Calculated properties

[RPBE//rev-vdW-DF2] surface reaction Si2H6* → SiH3SiH2* + H* over NiSi(111) (Ni/Si termination) at an iPr-dad coverage of 0.6 per nm², 1.54 nm² cell, iPr-dad: 1,4-diisopropyl-1,4-diazabutadiene (remark: not checked against measurements; an adsorbed state may be short-lived): ΔE_rxn (species adsorbed separately) = -1.40 eV
[RPBE//r2SCAN+rVV10] diamond(100)-(2×1), with one H on each dimer atom, etch step (*C)2(*CH)CH + F2(g) → (*C)(*CH)CHF + *CF (F2 breaking the C-C back bond), 1.01 nm² cell (remark: not checked against measurements; other bonds change too): ΔE_rxn (separated reactants → product) = 1.63 eV
[RPBE//r2SCAN+rVV10] OH-terminated amorphous SiO2 (4.1 OH/nm²), reaction O-H* + O-SiMe2Cl* → (O)2SiMe2* + HCl (later ligand exchange; following O-H* + SiMe2Cl2 → O-SiMe2Cl* + HCl; the grafted Si is bonded to one O of the surface), slab model with a 1.45 nm² lateral cell (remark: not checked against measurements; one patch of a glass that a learned potential made): ΔE_rxn (separated products) = 0.36 eV, reaction energy with products still adsorbed = 0.24 eV, E_des of the gaseous product = 0.12 eV
[r2SCAN+rVV10//rev-vdW-DF2] elementary step CH3N(CH2)CH2* + * → CH3N(CH)CH2* + H* on NiAl(100) with Al termination (remark: not checked against measurements): ΔE_rxn (species adsorbed separately) = -0.01 eV
[optB88-vdW//rev-vdW-DF2] the reaction AlF2* → AlF* + F* on Al/Ru-terminated RuAl(110) (remark: this method puts whole depositions too far uphill): ΔE_rxn (species adsorbed separately) = 0.44 eV
[rev-vdW-DF2 on r2SCAN+rVV10 geometries] glassy ZrO2, reaction Zr-O + CH3OH → Zr-OCH3 + H-O of one molecule with one Zr-O bond, scission of a representative 2.05 Å bond, with 6 O around the attacked zirconium and 3 Zr around the leaving oxygen, whose other bonds lie 99° and 125° from it (remark: the same calculation in r2SCAN+rVV10 missed its lab check on reaction energies; a learned potential made the glass; other bonds change too; the search is unsure in glasses with a metal; the molecule splits at another bond first): overall reaction energy from the free gas molecule and guest-free glass to the product (negative if downhill) = 2.43 eV
[r2SCAN+rVV10//rev-vdW-DF2] reaction Co(tmeda)Cl2* + H* → Co(tmeda)Cl* + HCl* on Si-terminated CoSi2(111), tmeda: tetramethylethylenediamine (remark: this method puts whole depositions too far uphill): ΔE_rxn (species adsorbed separately) = 1.27 eV
[rev-vdW-DF2] H2* → 2 H* on Al/Co-terminated CoAl(110) with 7.7 Cl atoms per nm² preadsorbed, slab area 0.91 × 10⁻¹⁴ cm² per cell (remark: not checked against measurements; it may split as it lands): ΔE_rxn (species adsorbed separately) = -0.92 eV
[rev-vdW-DF2] Mo3Si(110) surface reaction MoCl3* → MoCl2* + Cl* (Si-terminated slab, 17.7 at./nm² of preadsorbed Si), slab area 1.35 × 10⁻¹⁴ cm² per cell (remark: this method puts whole depositions too far uphill; the surface itself rearranges; an adsorbed state may be short-lived; the search may have missed a lower arrangement of the layer): ΔE_rxn (species adsorbed separately) = -0.70 eV
[RPBE//rev-vdW-DF2] H elimination from adsorbed cyclo[CH(CH3)CH2CH2CH2CH2] to cyclo[C(CH3)CH2CH2CH2CH2]* and H* on the D0₂₃-ZrAl3(110) surface terminated by Al (remark: not checked against measurements): ΔE_rxn (species adsorbed separately) = 0.56 eV
[rev-vdW-DF2] elementary step cyclo[C(CHCH3)CHCHCHCH]* + O* -> cyclo[C(CHCH2)CHCHCHCH]* + OH* on the Rh(100) surface (remark: not checked against measurements): ΔE_rxn (species adsorbed separately) = -0.36 eV
[rev-vdW-DF2 on r2SCAN+rVV10 geometries] amorphous In2O3 network, reaction In-O + HCl → In-Cl + H-O of one molecule with one In-O bond, at one 2.02 Å bond selected for low product energy, attacked In coordinated by 5 O, leaving O by 3 In, In–O–In angles of 91° and 119° to the breaking bond (remark: the same calculation in r2SCAN+rVV10 missed its lab check on reaction energies; a learned potential made the glass; other bonds change too; the search is unsure in glasses with a metal; the molecule falls apart with no barrier; the attacked bond doesn't fully break): overall reaction energy from the free gas molecule and guest-free glass to the product (negative if downhill) = -0.19 eV
[rev-vdW-DF2//r2SCAN+rVV10] otherwise H-covered Ge(110), reaction BH2* + H* → BH* + H2(g) (elimination from an adsorbed fragment; the group's H leaves with the other site's H, and its B atom bonds to that site) at two bonded surface atoms (Ge-BH2 and Ge-H), 1.36 nm² cell (remark: not checked against measurements; other bonds change too): ΔE_rxn (separated products) = 1.28 eV
[RPBE//r2SCAN+rVV10] otherwise clean GaSb(110) surface, reaction AsHC(CH3)3* → AsH* + H* + CH2C(CH3)2(g) (β-hydride elimination; the group's β H atom goes to a surface Sb atom that is three or more bonds from its site) at two bonded surface atoms (Ga-AsHC(CH3)3 and Sb-H), slab model with a 1.58 nm² lateral cell (remark: not checked against measurements): ΔE_rxn (separated products) = 1.62 eV
[PBE0-D3(BJ) on r2SCAN+rVV10 geometries] amorphous LaAlO3 network, reaction La-O + H2 → La-H + H-O of one molecule with one La-O bond, at one 2.22 Å bond selected for low product energy, attacked La coordinated by 6 O, leaving O by 3 La, La–O–La angles of 118° and 127° to the breaking bond (remark: the same calculation in r2SCAN+rVV10 missed its lab check on reaction energies; a learned potential made the glass; the search is unsure in glasses with a metal; the attacked bond doesn't fully break): overall reaction energy from the free gas molecule and guest-free glass to the product (negative if downhill) = -0.43 eV
[rev-vdW-DF2//r2SCAN+rVV10] SnF4(001) facet, ligand transfer F* + BCl3 → Cl* + BFCl2, which hands Cl to a top Sn atom (originally bonded to 6 F; already with 1 Cl in place of as many F), periodic surface cell, 1.65 nm² in area (remark: not checked against measurements; the product has a lower form): reaction energy at infinite separation of both reactants and products = 0.59 eV, desorption energy (E_des) of the gas-phase product = 0.43 eV
[r2SCAN+rVV10//rev-vdW-DF2] the reaction cyclo[CH(SiCl2)CHCHCHCH]* → (Cp)* + SiCl2* on Si/Ti-terminated Ti5Si3(0001) (remark: not checked against measurements; run without spin, with rev-vdW-DF2's change with spin added; the program warned about an electronic state): ΔE_rxn (species adsorbed separately) = -1.21 eV
[rev-vdW-DF2] dissociation of adsorbed MoF6 into adsorbed MoF5 and F on B-precovered Mo(110) (23.2 B atoms per nm²), slab area 1.12 × 10⁻¹⁴ cm² per cell (remark: this method puts whole depositions too far uphill; a ligand has nearly left the adsorbed molecule): ΔE_rxn (species adsorbed separately) = -1.71 eV
[RPBE//r2SCAN+rVV10] hydroxyl-terminated β-Ga2O3(010), 5.8 terminal OH and 5.8 bridging OH per nm², reaction O-GaEt2* + O → O-GaEt(CH2CH2)* + OH (hydrogen abstraction by a radical; following O-H* + GaEt3 → O-GaEt2* + C2H6; the grafted Ga is bonded to one O and one OH of the surface), slab model with a 1.37 nm² lateral cell (remark: not checked against measurements): E_rxn (separated products vs. separated reactants) = -0.52 eV
[r2SCAN+rVV10//rev-vdW-DF2] I abstraction from CH3CH2I* to give C2H5* and I* on Ru(0001) bearing 1.3 PhEt per nm², 1.59 nm² cell, PhEt: ethylbenzene (remark: not checked against measurements): ΔE_rxn (species adsorbed separately) = -1.69 eV
[RPBE//rev-vdW-DF2] reaction Cu(dmap)* → Cu* + dmap* on Al/Cu-terminated θ-CuAl2(101), dmap: 1-dimethylamino-2-propoxide (remark: this method puts whole depositions too far uphill): ΔE_rxn (species adsorbed separately) = -0.08 eV
[r2SCAN+rVV10//rev-vdW-DF2] reaction Hf(CH3)(Cp)* → Hf(Cp)* + CH3* on Hf/N-terminated HfN(100) (remark: this method puts whole depositions too far uphill): ΔE_rxn (species adsorbed separately) = 0.70 eV
[r2SCAN+rVV10] clean Si(001)-2×1, strained by +3.0% in its plane, reaction Sb (adatom) + Si (top layer) → Sb (top layer) + Si (adatom) (an adatom's exchange into the top layer), 2.51 nm² cell (remark: not checked against measurements; a bare dimer is flat rather than buckled in some state; a structure isn't fully relaxed; its electronic state is in doubt; on this stretched face a flat dimer may be lower): reaction energy (negative = exothermic) = -0.25 eV
[PBE0-D3(BJ) on r2SCAN+rVV10 geometries] amorphous As2Se3 network, reaction As-Se + NH3 → As-NH2 + H-Se of one molecule with one As-Se bond, lowest obtained in a survey of bonds of the same type (remark: the same calculation in r2SCAN+rVV10 missed its lab check on reaction energies; a learned potential made the glass): overall reaction energy from the free gas molecule and guest-free glass to the product (negative if downhill) = 0.29 eV
[r2SCAN+rVV10] otherwise clean GaAs(110) surface, reaction H* + H* → H2(g) (recombinative desorption) at two bonded surface atoms (In-H and As-H), slab model with a 1.35 nm² lateral cell (remark: not checked against measurements): ΔE_rxn (separated products) = -0.01 eV, reaction energy with products still adsorbed = -0.10 eV, E_des of the gaseous product = 0.09 eV
[rev-vdW-DF2] SiH3OCH(CH2N(CH3)2)(CH3)* → SiH2OCH(CH2N(CH3)2)(CH3)* + H* on the Ni(111) surface (remark: not checked against measurements): ΔE_rxn (species adsorbed separately) = -2.04 eV
[r2SCAN+rVV10] fluorinated wurtzite ZnO (10-10) surface with an F coverage of 11.9 nm⁻², ligand transfer F* + Zn(C2H5)2 → C2H5* + ZnF(C2H5), which hands C2H5 to a top Zn atom (originally bonded to 4 F and 1 O), periodic surface cell, 1.34 nm² in area (remark: not checked against measurements; other bonds change too; the surface is metastable, as it has a lower form): energy change from the most tightly bound state found to the separated products = 1.86 eV
[rev-vdW-DF2] step MoF5* + SiH3* → MoF4* + SiH3F* on the Mo/Si-terminated (110) facet of tetragonal MoSi2 (remark: this method puts whole depositions too far uphill): ΔE_rxn (species adsorbed separately) = -0.98 eV
[rev-vdW-DF2] reaction IrCp(CO)2* → Ir(cyclo[CCHCHCHCH])(CO)2* + H* on Ir(100) (remark: this method puts whole depositions too far uphill; an adsorbate's ring lies on the surface, and has nearly left its metal): ΔE_rxn (species adsorbed separately) = -0.59 eV
[optB88-vdW//rev-vdW-DF2] the reaction cyclo[C(CH3)CH2CH2CH2CH]* → cyclo[C(CH3)CH2CH2CHCH]* + H* on Si-terminated ZrSi2(021) (axes c < a < b) (remark: not checked against measurements): ΔE_rxn (species adsorbed separately) = -0.22 eV
[rev-vdW-DF2//r2SCAN+rVV10] bare Co(0001) surface, reaction F* + SiMe3* → SiMe3F (ligand's removal by a reducing agent's fragment; following SiMe3F → SiMe3* + F*; the grafted Si is bonded to three Co of the surface), slab model with a 0.84 nm² lateral cell (remark: not checked against measurements; its electronic state is in doubt): reaction energy with products still adsorbed = -0.39 eV, E_des of the gaseous product = 0.38 eV
[r2SCAN+rVV10] Si0.5Ge0.5(100)-(2×1), with one H on each dimer atom, etch step (*Ge)(*Si)(*SiH)GeH + H(g) → (*Ge)(*Si)GeH2 + *SiH• (H• breaking the Ge-Si dimer bond, from the Ge side), at a site with one Ge that starts bonded to H at 1.54, Si at 2.40, Si at 2.46 and Ge at 2.44 Å, whose 2.46 Å bond breaks, 1.22 nm² cell (remark: not checked against measurements; one random arrangement of the alloy): ΔE (separated reactants → product) = -1.20 eV